Simulation summary

| Crystal | Symmetry | Theory | Result |
|---|---|---|---|
| Hf4Ni4GaGe2Sb | I-42m | r²SCAN | volumetric mass density 10.44 g cm⁻³; energy above the lowest-energy combination of other phases 9 meV/atom; cohesive energy E$_{c}$ 5.52 eV atom⁻¹ |
| TiTa$_{4}$W$_{4}$Sn | R3m | r²SCAN | heat of formation -0.08 eV atom⁻¹ |